First-principles data

At the r²SCAN and r²SCAN+rVV10 level, Ba2CaBi2 [Cmc2_1, no. 36] (remark: signs depend on the cell's orientation) shows a Pockels coefficient (r23) of 4.28 pm/V, a Pockels coefficient (r42) of 3.30 pm/V, a Pockels coefficient (r33) of -2.32 pm/V, a Pockels coefficient (r13) of 1.26 pm/V and a Pockels coefficient (r51) of 0.25 pm/V.

At the r²SCAN+rVV10 level, Bi3GaS6 [Cmc2_1, no. 36] shows a mean phonon frequency (Bi) of 69 cm-1, a mean phonon frequency (Ga) of 177 cm-1 and a mean phonon frequency (S) of 215 cm-1.